First-principles data

- O-vacancy defect near the Hf0.5Zr0.5O2(100) (orthorhombic)/Al2O3 (amorphous) interface, site 2.1 Å inside orthorhombic Hf0.5Zr0.5O2, counted from interface 1, coordinated to 2 Hf and 1 Zr: r²SCAN (remark: one site in one model; the same calculation in HSE06 missed its lab check) position of the +2/+1 level above the valence-band top of orthorhombic Hf0.5Zr0.5O2 3.34 eV, position of the +1/0 level above the valence-band top of orthorhombic Hf0.5Zr0.5O2 3.71 eV
- O-vacancy defect near the Hf0.5Zr0.5O2(100) (orthorhombic)/SiO2 (amorphous) interface, in orthorhombic Hf0.5Zr0.5O2, 0.7 Å from interface 1: TASK (remark: one site in one model; the defect moves or rebonds away from this site; the same calculation in HSE06 missed its lab check) position of the +2/0 level above the valence-band top of orthorhombic Hf0.5Zr0.5O2 4.45 eV